Calculated properties

Q: What does r2SCAN+rVV10 give for Ga1 Ni1 Sn1 (F-43m)?
A: The calculated density is 8.05 g/cc, the E_compound − E_competing phases is 35 meV atom⁻¹, the cohesion energy is 4.06 eV atom⁻¹ and the total density of states (TDOS) at E_F is 0.31 per eV per atom.